rutile germania, Mg hopping between interstitial positions, path: the lowest for long-range travel along one line, charge +2 by HSE (remark: not checked against measurements) → lowest principal value of the elastic dipole difference, saddle point minus orientation-averaged ground state (positive = expansive) 0.3 eV, middle eigenvalue of ΔP = P_saddle − ⟨P_ground state⟩, with ⟨ ⟩ the average over orientations (positive for lattice expansion) 2.5 eV, largest eigenvalue of ΔPij = Pij(saddle) − ⟨Pij(ground state)⟩ averaged over orientations (positive for lattice expansion) 2.5 eV
rock-salt TaC in Fm-3m, O migration by the vacancy mechanism, path: the lowest for long-range travel, on C's site, paired with a vacancy of C by RPBE (remark: not checked against measurements) → lowest principal value of the elastic dipole difference, saddle point minus orientation-averaged ground state (positive = expansive) 2.8 eV, middle eigenvalue of ΔP = P_saddle − ⟨P_ground state⟩, with ⟨ ⟩ the average over orientations (positive for lattice expansion) 11.6 eV, largest eigenvalue of ΔPij = Pij(saddle) − ⟨Pij(ground state)⟩ averaged over orientations (positive for lattice expansion) 20.4 eV
zinc-blende GaAs in F-43m, H migration by the interstitial mechanism, path: the lowest for long-range travel, charge +1 by GGA-PBEsol (remark: the same calculation in r2SCAN missed its lab check) → lowest principal value of the elastic dipole difference, saddle point minus orientation-averaged ground state (positive = expansive) -5.4 eV, middle eigenvalue of ΔP = P_saddle − ⟨P_ground state⟩, with ⟨ ⟩ the average over orientations (positive for lattice expansion) -1.6 eV, largest eigenvalue of ΔPij = Pij(saddle) − ⟨Pij(ground state)⟩ averaged over orientations (positive for lattice expansion) -1.4 eV
θ-aluminum oxide, H hopping between interstitial positions, path: the lowest for long-range travel along one line, charge +1 by GGA-PBEsol (remark: not checked against measurements) → lowest principal value of the elastic dipole difference, saddle point minus orientation-averaged ground state (positive = expansive) -5.8 eV, middle eigenvalue of ΔP = P_saddle − ⟨P_ground state⟩, with ⟨ ⟩ the average over orientations (positive for lattice expansion) -0.5 eV, largest eigenvalue of ΔPij = Pij(saddle) − ⟨Pij(ground state)⟩ averaged over orientations (positive for lattice expansion) 0.8 eV
BN (boron nitride) in F4̄3m, No. 216, Zn hopping between interstitial positions, path: the lowest for long-range travel, charge +2 by r²SCAN (remark: a rival form or path lies close; not checked against measurements) → lowest principal value of the elastic dipole difference, saddle point minus orientation-averaged ground state (positive = expansive) -8.1 eV, middle eigenvalue of ΔP = P_saddle − ⟨P_ground state⟩, with ⟨ ⟩ the average over orientations (positive for lattice expansion) -0.3 eV, largest eigenvalue of ΔPij = Pij(saddle) − ⟨Pij(ground state)⟩ averaged over orientations (positive for lattice expansion) 19.8 eV
monoclinic hafnia, diffusion of Hf-site Sn via Hf vacancies, path: the lowest for long-range travel along one line, charge -4 by r²SCAN (remark: a rival form or path lies close; not checked against measurements) → lowest principal value of the elastic dipole difference, saddle point minus orientation-averaged ground state (positive = expansive) -12.1 eV, middle eigenvalue of ΔP = P_saddle − ⟨P_ground state⟩, with ⟨ ⟩ the average over orientations (positive for lattice expansion) -1.3 eV, largest eigenvalue of ΔPij = Pij(saddle) − ⟨Pij(ground state)⟩ averaged over orientations (positive for lattice expansion) 15.9 eV
rock-salt magnesia, N hopping between interstitial positions, path: the lowest for long-range travel, charge +1 by GGA-PBEsol (remark: the supercell may bias an open shell's anisotropy; not checked against measurements) → lowest principal value of the elastic dipole difference, saddle point minus orientation-averaged ground state (positive = expansive) -6.8 eV, middle eigenvalue of ΔP = P_saddle − ⟨P_ground state⟩, with ⟨ ⟩ the average over orientations (positive for lattice expansion) -1.6 eV, largest eigenvalue of ΔPij = Pij(saddle) − ⟨Pij(ground state)⟩ averaged over orientations (positive for lattice expansion) 8.6 eV
HfZrO₄ (HZO) in Pc, No. 7, F hopping between interstitial positions, an ordered alloy, path: the lowest for long-range travel along one line, charge -1 by HSE (remark: a rival form or path lies close; not checked against measurements) → lowest principal value of the elastic dipole difference, saddle point minus orientation-averaged ground state (positive = expansive) -10.8 eV, middle eigenvalue of ΔP = P_saddle − ⟨P_ground state⟩, with ⟨ ⟩ the average over orientations (positive for lattice expansion) 0.5 eV, largest eigenvalue of ΔPij = Pij(saddle) − ⟨Pij(ground state)⟩ averaged over orientations (positive for lattice expansion) 10.2 eV
diamond-cubic germanium in Fd3̄m, No. 227, In hopping between interstitial positions, path: the lowest for long-range travel, charge +1 by r²SCAN (remark: a rival form or path lies close; this method missed its lab check) → lowest principal value of the elastic dipole difference, saddle point minus orientation-averaged ground state (positive = expansive) -3.2 eV, middle eigenvalue of ΔP = P_saddle − ⟨P_ground state⟩, with ⟨ ⟩ the average over orientations (positive for lattice expansion) 3.9 eV, largest eigenvalue of ΔPij = Pij(saddle) − ⟨Pij(ground state)⟩ averaged over orientations (positive for lattice expansion) 7.2 eV
bcc niobium metal, O hopping between interstitial positions, path: the lowest for long-range travel by r²SCAN (remark: an unconfirmed saddle; the same calculation in PBEsol missed its lab check) → lowest principal value of the elastic dipole difference, saddle point minus orientation-averaged ground state (positive = expansive) 0.7 eV, middle eigenvalue of ΔP = P_saddle − ⟨P_ground state⟩, with ⟨ ⟩ the average over orientations (positive for lattice expansion) 4.8 eV, largest eigenvalue of ΔPij = Pij(saddle) − ⟨Pij(ground state)⟩ averaged over orientations (positive for lattice expansion) 4.8 eV
beta-Si3N4 in P63/m, In migration by the interstitial mechanism, path: the lowest for long-range travel along one line, charge +1 by HSE (remark: not checked against measurements) → lowest principal value of the elastic dipole difference, saddle point minus orientation-averaged ground state (positive = expansive) -0.5 eV, middle eigenvalue of ΔP = P_saddle − ⟨P_ground state⟩, with ⟨ ⟩ the average over orientations (positive for lattice expansion) 0.2 eV, largest eigenvalue of ΔPij = Pij(saddle) − ⟨Pij(ground state)⟩ averaged over orientations (positive for lattice expansion) 0.2 eV
c-indium(III) oxide, Cl hopping between interstitial positions, path: the lowest for long-range travel, charge -1 by r²SCAN (remark: not checked against measurements) → lowest principal value of the elastic dipole difference, saddle point minus orientation-averaged ground state (positive = expansive) -6.2 eV, middle eigenvalue of ΔP = P_saddle − ⟨P_ground state⟩, with ⟨ ⟩ the average over orientations (positive for lattice expansion) -4.5 eV, largest eigenvalue of ΔPij = Pij(saddle) − ⟨Pij(ground state)⟩ averaged over orientations (positive for lattice expansion) 2.2 eV
B4 zinc(II) oxide, diffusion of Zn-site Al via Zn vacancies, path: the lowest for long-range travel within one plane, charge -1 by GGA-PBEsol (remark: a rival form or path lies close; not checked against measurements) → lowest principal value of the elastic dipole difference, saddle point minus orientation-averaged ground state (positive = expansive) -9.4 eV, middle eigenvalue of ΔP = P_saddle − ⟨P_ground state⟩, with ⟨ ⟩ the average over orientations (positive for lattice expansion) -3.8 eV, largest eigenvalue of ΔPij = Pij(saddle) − ⟨Pij(ground state)⟩ averaged over orientations (positive for lattice expansion) -0.6 eV
4H-SiC in P63mc, Ge migration by the vacancy mechanism, path: the lowest for long-range travel, on Si's site, paired with a vacancy of Si, charge 0 by GGA-PBEsol (remark: a rival form or path lies close; the pair may not be bound; the supercell may bias an open shell's anisotropy; not checked against measurements) → lowest principal value of the elastic dipole difference, saddle point minus orientation-averaged ground state (positive = expansive) 4.8 eV, middle eigenvalue of ΔP = P_saddle − ⟨P_ground state⟩, with ⟨ ⟩ the average over orientations (positive for lattice expansion) 6.4 eV, largest eigenvalue of ΔPij = Pij(saddle) − ⟨Pij(ground state)⟩ averaged over orientations (positive for lattice expansion) 30.1 eV
zinc-blende AlAs in F-43m, Cl migration by the interstitial mechanism, path: the lowest for long-range travel, charge +1 by r²SCAN (remark: not checked against measurements) → lowest principal value of the elastic dipole difference, saddle point minus orientation-averaged ground state (positive = expansive) -0.4 eV, middle eigenvalue of ΔP = P_saddle − ⟨P_ground state⟩, with ⟨ ⟩ the average over orientations (positive for lattice expansion) 0.0 eV, largest eigenvalue of ΔPij = Pij(saddle) − ⟨Pij(ground state)⟩ averaged over orientations (positive for lattice expansion) 5.0 eV
orthorhombic nickel monosilicide in Pnma, No. 62, diffusion of Si-site B via Si vacancies, path: the lowest for long-range travel along one line by r²SCAN (remark: a rival form or path lies close; not checked against measurements) → lowest principal value of the elastic dipole difference, saddle point minus orientation-averaged ground state (positive = expansive) -0.4 eV, middle eigenvalue of ΔP = P_saddle − ⟨P_ground state⟩, with ⟨ ⟩ the average over orientations (positive for lattice expansion) 4.0 eV, largest eigenvalue of ΔPij = Pij(saddle) − ⟨Pij(ground state)⟩ averaged over orientations (positive for lattice expansion) 5.6 eV